DFT results

trigonal ordered In0.5Ga0.5N in #156, V_N^{×} (next to 1 Ga and 3 In), supercell size: 36 atoms, reference: pure elements; MACE-MPA-0 (machine-learned potential); formation energy E_f 1.08 eV
rhombohedral TaCu in #166, H_i^{×}, 32-atom simulation cell, Cu-rich chemical potentials; SevenNet-l3i5 (machine-learned potential); formation energy E_f -0.39 eV